DFT results

| Crystal | Space group | Case | Functional | Result |
|---|---|---|---|---|
| Sc2ZrN3 | Immm | - | r2SCAN | atomic volume 11.6 Å³/atom |
| PdHgAs | I4/mmm | (102) face | PBEsol | γ_surf 0.69 J/m^2 |